PBEsol on r2SCAN geometries run on Al3Ni2 [No. 164], Co impurity, element-rich limits at μi = μi(pure element) or where a vacancy formation energy reaches zero, other compounds neglected (remark: the same calculation in r2SCAN missed its lab check) finished: equilibrium activation energy Q for diffusion via Ni vacancies in the Ni-rich limit, measured from its lowest-energy site = 4.80 eV, equilibrium Ea for Ni-vacancy-assisted diffusion from the ground-state site, Al-rich = 3.25 eV
DFT (r2SCAN) run on Ni2Si [Pnma], dissolved Co, rich limits set by the pure elements or spontaneous vacancies, ignoring other compounds (remark: this method missed its lab check) finished: equilibrium activation energy Q for diffusion via Ni vacancies in the Ni-rich limit, measured from its lowest-energy site = 2.54 eV, equilibrium Ea for Ni-vacancy-assisted diffusion from the ground-state site, Si-rich = 1.63 eV
PBEsol on r2SCAN geometries run on Ni3Si [Pm-3m], dissolved La, rich limits set by the pure elements or spontaneous vacancies, ignoring other compounds (remark: the same calculation in r2SCAN missed its lab check; this route is in doubt) finished: equilibrium activation energy Q for diffusion via Ni vacancies in the Ni-rich limit, measured from its lowest-energy site = 4.74 eV, equilibrium Ea for Ni-vacancy-assisted diffusion from the ground-state site, Si-rich = 1.24 eV
PBEsol on r2SCAN geometries run on NiSi2 [No. 225], Mo impurity, element-rich limits at μi = μi(pure element) or where a vacancy formation energy reaches zero, other compounds neglected (remark: the same calculation in r2SCAN missed its lab check; this route is in doubt) finished: equilibrium activation energy Q for diffusion via Ni vacancies in the Ni-rich limit, measured from its lowest-energy site = 6.94 eV, equilibrium Ea for Ni-vacancy-assisted diffusion from the ground-state site, Si-rich = 4.23 eV